Q: What does DFT-PBE give for HfSnSiO6 (space group P1)?
A: The electron effective mass is 0.62 m_0.

Q: What does DFT (LDA) give for α-cristobalite GeO2 (space group P41212)?
A: The electron effective mass is 0.42 m_0.

Q: What does DFT-PBE give for Lu2YLaO6 (space group Pm)?
A: The electron effective mass is 0.57 m_0.

Q: What does DFT-r2SCAN give for AlScLa2O6 (space group P4/mmm)?
A: The electron effective mass is 0.60 m_0.

Q: What does DFT-PBE give for TaLuO4 (space group Pc) (remark: doubtful)?
A: The electron effective mass is 1.75 m_0.

Q: What does WC give for CaMgNH (space group I-4m2)?
A: The electron effective mass is 0.41 m_0.

Task: estimate the DFT (LDA) result for CaSeO4 (space group P6222).
Answer: electron effective mass 0.54 m_0

Q: What does PW91 give for Ti2ZrPb3O9 (space group P4mm)?
A: The electron effective mass is 0.78 m_0.

Q: What does rev-vdW-DF2 give for PtHfS4 (space group P2/m) (+1.5% biaxial strain in the (100) plane)?
A: The electron effective mass is 0.43 m_0.

Task: estimate the DFT-PBE result for SnSi5Ge6 (space group Cm) (-1.2% uniaxial strain along [100]) (remark: doubtful: the gap is so narrow that the bands may be inverted).
Answer: electron effective mass 0.11 m_0

Q: What does DFT-PBEsol give for CdCrO4 (space group I41/amd)?
A: The electron effective mass is 9.00 m_0.

Q: What does DFT-PBE give for Al2LuLaO6 (space group I-42m) (at 6 GPa)?
A: The electron effective mass is 0.71 m_0.